First-principles data

With HSEsol, we obtain for orthorhombic NiPtAl4 (space group Pmmn) (2/2 superlattice) a theoretical band gap of 0.00 eV.